Computed values

r2SCAN+rVV10 on rescaled r2SCAN geometries predicts that the bound H–vacancy pair, with the vacancy on the Ta site, in Ta4N5 in I4/m (remark: not checked against measurements) has a log10 of the vacancy concentration per host atom required to trap 50% of the H at 100 °C of -16.6, a log10 of the vacancy concentration per host atom required to trap 50% of the H at 400 °C of -9.4 and a log10 of the vacancy concentration per host atom required to trap 50% of the H at 800 °C of -6.1.

binary-encounter-Bethe (BEB) theory on G0W0 levels//ωB97X-D3(BJ) gives gaseous FeI(CO) (name: carbonyliodoiron) (remark: not checked against measurements) a peak electron-impact total ionization cross section (TICS) of 12.0 Å² and a peak position of the electron-impact ionization cross section of 76 eV.